First-principles data

Within r2SCAN, chalcopyrite NaPN₂ (space group I4̄2d) is found to have a formation energy of -0.80 eV per atom.

indium vanadate (space group Cmcm) was studied in r2SCANh, where its formation energy equals -2.29 eV per atom.